Ti2AlN [P63/mmc], Mn migration by the interstitial mechanism
functional: optB86b-vdW on r2SCAN geometries
remark: not checked against measurements
activation energy for migration within the (001) plane: 0.24 eV
formation energy of the highest transition state for Mn migration, referenced to bulk Mn: 2.64 eV

trigonal ditungsten carbide (W2C) [#162], migration of the iridium interstitial
functional: RPBE on r2SCAN geometries
remark: not checked against measurements
activation energy for migration within the (001) plane: 1.23 eV
migration barrier in all three dimensions: 2.21 eV
formation energy of the highest transition state for Ir migration, referenced to bulk Ir: 6.08 eV

hexagonal vanadium nitride (VN) [#187], vacancy-mediated migration of rhodium, on N's site, paired with a vacancy of N
functional: RPBE on r2SCAN geometries
remark: not checked against measurements; an upper bound; activation energies built on it missed their lab check
activation energy for migration within the (001) plane: 3.44 eV
upper limit on the migration energy for diffusion in all three dimensions: 3.54 eV

hexagonal zirconium diboride (ZrB2) [#191], migration of the cadmium interstitial
functional: RPBE on r2SCAN geometries
remark: not checked against measurements; a lower path may be missing
E_m along [001]: 4.73 eV
upper limit on the migration energy for diffusion in all three dimensions: 4.76 eV
E_m for the direct interstitial mechanism, solute never residing on a host site: 0.21 eV

interstitial C diffusion along the (110) twin boundary in MnP-type NiSi
functional: r²SCAN
remark: not checked against measurements
activation energy for migration along [001]: 1.42 eV
activation energy for migration along [1-10]: 1.42 eV
lowest activation energy for migration along the boundary minus that in the bulk: 0.40 eV
migration barrier in the easiest direction minus the bulk's, plus the segregation energy: -0.34 eV

rutile tin dioxide [#136], diffusion of tin-site niobium via tin vacancies, path: the lowest for long-range travel along one line, charge -3
functional: HSE06
remark: not checked against measurements
migration energy: 3.91 eV
migration volume ΔV_m = ∂E_m/∂P: 2.4 Å³
strain derivative of the migration barrier for biaxial strain in the (001) plane (tensile positive): -79 meV/%
(∂E_m/∂ε)_min over orientations, uniaxial stress along [100], tension positive: -89 meV/%
highest change in migration barrier per unit tensile strain over all orientations, uniaxial stress along [100]: 56 meV/%

tetragonal molybdenum disilicide (MoSi2) [#139], vacancy-mediated migration of indium, on Si's site, paired with a vacancy of Si
functional: r²SCAN
remark: not checked against measurements; activation energies built on it missed their lab check
activation energy for migration within the (001) plane: 0.84 eV
upper limit on the migration energy for diffusion in all three dimensions: 1.82 eV
maximum saddle-point energy of the dopant-moving jumps, with the lowest dopant–vacancy pair as zero: 0.43 eV

interstitial H hopping along the (113) twin boundary in C54-type TiSi2, with a the shortest axis and c the longest
functional: RPBE
remark: not checked against measurements
activation energy for migration along [1-10]: 0.84 eV
in-plane diffusion barrier normal to [1-10]: 0.86 eV
lowest activation energy for migration along the boundary minus that in the bulk: 0.46 eV
migration barrier in the easiest direction minus the bulk's, plus the segregation energy: -0.11 eV

hexagonal titanium diboride (TiB2) [#191], migration of the tantalum interstitial
functional: r²SCAN
remark: not checked against measurements
activation energy for migration within the (001) plane: 3.68 eV
upper limit on the migration energy for diffusion in all three dimensions: 4.40 eV

grain-boundary diffusion of interstitial B along the Σ5 (310)[001] STGB of CsCl-type RuAl
functional: r²SCAN
remark: not checked against measurements
activation energy for migration along [001]: 0.34 eV
activation energy for migration along [1-30]: 2.52 eV
lowest activation energy for migration along the boundary minus that in the bulk: -1.04 eV
migration barrier in the easiest direction minus the bulk's, plus the segregation energy: -2.38 eV

orthorhombic iridium monosilicide (IrSi) [#62], migration of the aluminum interstitial, axes b < a < c
functional: PBEsol on r2SCAN geometries
remark: not checked against measurements
E_m along [010]: 0.38 eV
activation energy for migration within the (100) plane: 0.78 eV
migration barrier in all three dimensions: 1.39 eV
formation energy of the highest transition state for Al migration, referenced to bulk Al: 1.87 eV

diffusion of the B interstitial or interstitialcy along the Σ5 (210)[001] symmetric tilt grain boundary in diamond-cubic Si, charge +1
functional: r²SCAN
remark: not checked against measurements; no finite-size charge correction
activation energy for migration along [001]: 0.92 eV
activation energy for migration along [1-20]: 1.04 eV
lowest activation energy for migration along the boundary minus that in the bulk: 0.19 eV

cubic ruthenium monosilicide (RuSi) [#221], migration of the tantalum interstitial
functional: r²SCAN
remark: not checked against measurements; a lower path may be missing
migration barrier in all three dimensions: 2.73 eV
formation energy of the highest transition state for Ta migration, referenced to bulk Ta: 9.77 eV
E_m for the direct interstitial mechanism, solute never residing on a host site: 1.25 eV

rutile GeO2 [P42/mnm], Pt migration by the interstitial mechanism, path: the lowest for long-range travel along one line, charge +2
functional: HSE06
remark: not checked against measurements
migration energy: 1.51 eV
migration volume ΔV_m = ∂E_m/∂P: 1.4 Å³
strain derivative of the migration barrier for biaxial strain in the (001) plane (tensile positive): -329 meV/%
change in migration barrier per unit tensile strain, uniaxial stress along [100]: -90 meV/%

orthorhombic zirconium disilicide (ZrSi2) [#63], migration of the iridium interstitial, axes c < a < b
functional: PBEsol on r2SCAN geometries
remark: not checked against measurements
E_m along [100]: 3.15 eV
upper estimate of the hopping barrier for two-dimensional migration within the (010) plane: 3.27 eV
upper limit on the migration energy for diffusion in all three dimensions: 6.03 eV
formation energy of the highest transition state for Ir migration, referenced to bulk Ir: 2.30 eV

trigonal diniobium nitride (Nb2N) [#162], migration of the manganese interstitial
functional: RPBE on r2SCAN geometries
remark: not checked against measurements
activation energy for migration within the (001) plane: 0.79 eV
upper limit on the migration energy for diffusion in all three dimensions: 1.22 eV
formation energy of the highest transition state for Mn migration, referenced to bulk Mn: 5.24 eV
relative energy of the true interstitial configuration, referenced to the most stable configuration with the atom on a host site: 0.11 eV
E_m for the direct interstitial mechanism, solute never residing on a host site: 0.68 eV